Computed values

CsRb<sub>5</sub>Cl<sub>6</sub> (C2/m) was studied in r2SCAN+rVV10, where its electron density-of-states effective mass equals 0.43 m_0, its 300 K effective density of conduction-band states N<sub>C</sub> equals 7e+18 cm^-3, its spacing of the two lowest CBs equals 1.54 eV, its hole eff. mass equals 6.5 m_0, its density of states effective mass of holes equals 13 m_0 and its effective density of states in the valence band at 300 K equals 1.1e+21 cm^-3.
Ni<sub>2</sub>CoPdTe<sub>6</sub> (R3) was studied in r²SCAN, where its Ni 3d PDOS at E<sub>F</sub> (states/eV/Ni atom) equals 0.61, its Co 3d PDOS at E<sub>F</sub> (states/eV/Co atom) equals 0.72, its Pd 4d PDOS at E<sub>F</sub> (states/eV/Pd atom) equals 0.36, its Te 5s PDOS at E<sub>F</sub> (states/eV/Te atom) equals 0.039 and its Te 5p PDOS at E<sub>F</sub> (states/eV/Te atom) equals 0.46.
Within r²SCAN, Y<sub>4</sub>PSe<sub>3</sub> (I4/mmm) is found to have a V/N of 23.7 Å³/atom.
Within r²SCAN, C<sub>16</sub>H<sub>20</sub>N<sub>2</sub>OS (P-1) is found to have a non-SOC r2SCAN band gap of 3.30 eV.
NaBe4SbO7 (P63mc) was studied in r²SCAN, where its shear modulus equals 127 GPa, its elastic modulus (E) equals 313 GPa, its negative ratio of transverse to axial strain equals 0.24, its ρ equals 4.29 g cm⁻³, its bulk modulus equals 199 GPa and its universal elastic anisotropy index equals 0.04. In experiments on it, the density is 4.316 g/cm³ (swedenborgite, calculated from X-ray cell).
ZrRuAu2 (P4/mmm) was studied in HSE, where its computed band gap equals 0.00 eV.
Within r²SCAN, RuPdPt6 (P4/mmm) is found to have a V/N of 15.1 Å³/atom.
Within r²SCAN, Ti3Sn (Pm-3m) is found to have a 3d-projected electron count per Ti site in the occupied bands of 2.9, a band center ε_3d − E<sub>F</sub> of occupied Ti states of -1.57 eV, a 5s-projected electron count per Sn site in the occupied bands of 1.4, a band center ε_5s − E<sub>F</sub> of occupied Sn states of -8.46 eV, a 5p-projected electron count per Sn site in the occupied bands of 3.4 and a band center ε_5p − E<sub>F</sub> of occupied Sn states of -3.24 eV.